Compound & System & Method & Remark & O 1s binding energy shift without final-state effects, relative to the O average in the defect-free film [eV] & O 1s binding energy shift in the initial-state approximation, relative to the same atom without the defect [eV] \\
\hline
amorphous InGaZnO$_4$ quenched at 3 K/ps & O atom (bonded to 1 In and 2 Ga; 3.30 Å from the defect) at an O vacancy (charge 0; the missing O was bonded to 2 In and 1 Ga; nearest metals Ga at 1.6 Å, In at 1.8 Å, In at 2.4 Å, Ga at 3.3 Å and Zn at 3.4 Å) & r²SCAN & not checked against measurements; a learned potential made the glass; with the core hole its sign may differ & 0.10 & -0.02 \\